Calculations on CaO4VZn (Imma) with HSE06 hybrid DFT yield a computed band gap of 2.50 eV.